DFT results

Task: estimate the r2SCAN with HSE06 band edges result for TiPt3 on GaN(10-10) (remark: this method failed its lab check).
Answer: ΦBn 1.12 eV and ΦBp 2.03 eV